Crystal & Symmetry & System & Method & ⁶⁹Ga nuclear quadrupole coupling eQV_zz/h [MHz] & Voronoi atomic spin population ρ [electrons] \\
\hline
wurtzite GaN & P63mc & B on Ga's site next to interstitial N, charge +1, spin 1, about Cs symmetry, nucleus: Ga with 4 N at 1.89 to 2.12 Å, 2.12 Å from the atom with the most spin & r2SCAN on HSE06 geometries & 66.2 & 0.017 \\